{"formula": "[Cu(C4H13N3)(H2O)2]2+ cation in aqueous media", "case": "square pyramidal, doublet, ligand bound by 3 amine N; ligand, in any protonation state: diethylenetriamine", "xc": "ωB97M-V/SMD//B3LYP-D4 with 12 explicit outer waters", "total intrinsic atomic orbital charge on the outer waters [e]": 0.31}
{"formula": "the fifth transition state in the aqueous cleavage of the Si-N bond of SiH(NH2)2-NHSiH3 (a cluster model of hydrogen-rich nitride or polysilazane) by HF", "case": "3 further explicit waters, etchant at 1 mol/L, associative path; at this point: Si-N breaks and H transfer", "xc": "B3LYP-D4/C-PCM", "Si-N distance (bond to the leaving group) [Å]": 2.588, "magnitude of the imaginary frequency [cm-1]": 119}
{"formula": "Al3Sc", "sg": "Pm-3m", "case": "hafnium on an aluminum site at an antiphase domain boundary lying on (111), with a shift of 1/2[1-10]", "xc": "r²SCAN", "Bader charge of Hf (on the site nearest the fault plane) [e]": 0.34, "distance from Hf to its nearest atom (on the site nearest the fault plane) [Å]": 2.835, "Bader charge of Hf (far from the fault) [e]": 0.38, "distance from Hf to its nearest atom (far from the fault) [Å]": 2.879, "relaxation volume (far from the fault) [Å³]": 11.2}
{"formula": "amorphous phase of In-Ga-Zn-O with 5:1:6 cation stoichiometry", "case": "Zn atom (bonded to 5 O; 3.77 Å from the defect) at an O vacancy holding one H (charge -1; as H on metal; the missing O was bonded to 1 In, 1 Ga and 2 Zn; nearest metals Zn at 2.0 Å, In at 2.1 Å, Zn at 2.3 Å, Ga at 2.4 Å and Zn at 2.9 Å)", "xc": "HSE06 on r2SCAN geometries", "remark": "such values missed their lab check; a learned potential made the glass; it may ionize in a larger cell; metals trap two of the electrons, and in HSE06 such forms are almost never as stable as charge +1; the sign means little, as η is near 1", "quadrupole coupling C_Q of ⁶⁷Zn [MHz]": -23.8}
{"formula": "w-GaN:Sc with Sc at 12.5% of cation sites", "case": "stress-free, one quasi-random Ga42Sc6N48 cell, lowest unconstrained path found for polarization reversal in 48 formula units", "xc": "HSE06 on r2SCAN+rVV10 geometries", "calculated band gap (at the transition state) [eV]": 3.2}
{"formula": "CH2CHCHC(ads) on NiAl(110) with Al/Ni termination", "xc": "r2SCAN+rVV10//rev-vdW-DF2", "remark": "the same calculation in rev-vdW-DF2 missed its lab check", "formation energy (against CH4(g) and H2(g)) [eV]": 5.49}
{"formula": "gaseous GaMe2(OPh)", "case": "name: dimethyl(phenoxo)gallium", "xc": "PBE0-D3(BJ)//ωB97X-D3(BJ)", "remark": "not checked against measurements", "vertical ionization energy [eV]": 7.92, "adiabatic ionization energy [eV]": 7.41, "adiabatic electron affinity [eV]": 0.48, "anion vertical detachment energy [eV]": 1.52}
{"formula": "dissociation of adsorbed SiHI2 into adsorbed SiHI and an adsorbed I atom on Si-terminated MnP-type RhSi(011) (axes b < a < c)", "xc": "harmonic transition-state theory on rev-vdW-DF2", "remark": "this method missed its lab check on barriers", "log10 of the forward rate constant in s⁻¹ (200 °C)": 12.4, "log10 of the forward rate constant in s⁻¹ (300 °C)": 12.5, "log10 of the forward rate constant in s⁻¹ (400 °C)": 12.5, "log10 of the backward rate constant in s⁻¹ (300 °C, per site at unit coverages)": 9.6}